Computed values

Zr3PtN (zirconium platinum nitride) in Cmcm, No. 63, (110) face, 6.4-Å-thick slab / DFT (r2SCAN) / surface energy 2.0 J/m2
FeCoSi (iron cobalt silicide) in P-62m, No. 189, (10-10) face, 5.1-Å-thick slab / hybrid DFT (HSE06) (remark: doubtful: it includes the strain energy of another functional's geometry) / surface energy 2.3 J/m2
GdPtP in P-6m2, (11-20) surface, 10.3 Å film / DFT (r2SCAN) (remark: doubtful: it includes the strain energy of another functional's geometry) / surface energy 1.5 J/m2
LaYCu2Si2 (lanthanum yttrium copper silicide) in P-3m1, No. 164, (11-20) face, 4.1-Å-thick slab / HSE12s+SOC (remark: doubtful: it includes the strain energy of another functional's geometry) / surface energy 1.4 J/m2
intermetallic Ba5Zn4Ga (101) in P4/mmm, No. 123, 11.7-Å-thick slab / DFT (r2SCAN) / surface energy 0.6 J/m2
Ti2WSi2 (titanium tungsten silicide) in P4/mbm, No. 127, (101) face, 10.6-Å-thick slab / r2SCAN+SOC / surface energy 2.6 J/m2
BaCu2Al in P63/mmc, (10-10) surface, 11.1 Å film / optPBE-vdW (remark: doubtful: it includes the strain energy of another functional's geometry) / surface energy 1.0 J/m2
Ba2TaN3 (barium tantalum nitride) in C2/c, No. 15, (001) face, 13.2-Å-thick slab / DFT (r2SCAN) / surface energy 0.7 J/m2